First-principles data

NaBa4B3N6 in Im-3m, electrons by r2SCAN+SOC -> highest power factor over relaxation time (300 K) 12 ×10¹⁰ W/(m K² s), highest power factor over relaxation time (600 K) 39 ×10¹⁰ W/(m K² s), highest power factor over relaxation time (900 K) 68 ×10¹⁰ W/(m K² s)